KLi2Sb (Pmmn) | DFT (r2SCAN) | CBM effective mass 0.31 m_e